First-principles data

r²SCAN+rVV10 shifted to the HSE06 gap run on tetragonal KAuTe2 in P4/mbm finished: refractive index at 589 nm (across c) = 3.57, refractive index at 589 nm (along c) = 5.48
DFT-r2SCAN run on monoclinic Y2NiZn2 in C2/m finished: interband ε2 (3 eV) = 9.3, interband ε2 (5 eV) = 5.4
r²SCAN+U run on cubic YZn3Mn4O12 in Im-3 finished: volume = 9.8 Å³/atom
DFT-r2SCAN run on orthorhombic AcH(CN2) in Cmcm finished: energy above hull = 10 meV/atom, cohesive energy = 5.49 eV/atom, density = 6.12 g/cm³, formation energy with spin-orbit coupling = -0.877 eV/atom
r²SCAN+rVV10 run on tetragonal Sr2CaGaO in P4/mmm finished: bulk modulus = 48 GPa
r²SCAN shifted to the HSE06 gap run on triclinic Ge2As2O7 in P-1 finished: refractive index at long wavelengths = 1.74, electronic permittivity = 3.03, refractive index at 589 nm = 1.77, birefringence at long wavelengths = 0.035, birefringence at 589 nm = 0.038, Abbe number = 36
DFT-r2SCAN run on trigonal MgSbAsO6 in P-31c finished: mean Bader basin volume (Mg) = 5.1 Å³, mean Bader basin volume (Sb) = 8.9 Å³, mean Bader basin volume (As) = 5.8 Å³, mean Bader basin volume (O) = 12.9 Å³
DFT-r2SCAN run on Hf2PtP in P21/m finished: states at the Fermi level per eV per atom of its element (Hf 5d) = 0.47, states at the Fermi level per eV per atom of its element (Pt 5d) = 0.13, states at the Fermi level per eV per atom of its element (P 3p) = 0.072